First-principles data

At the DFT-r2SCAN level, a Bi2MgSr2(110) slab (space group Cmc2_1, orthorhombic) (18.8 Å slab) shows an ionization potential of 3.08 eV. According to r²SCAN+D3(BJ)-ATM, a GaKPo2(101) slab (space group I4/mcm, tetragonal) (11.0 Å slab) has an ionization potential of 4.66 eV. At the HSEsol level, the (010) surface of MgPb4Se5 (space group C2/m) (8.4 Å film) shows an ionization potential of 5.18 eV. According to WC, the (110) surface of Ba4Bi2S (space group C2/m) (8.9 Å film) has an ionization potential of 2.86 eV.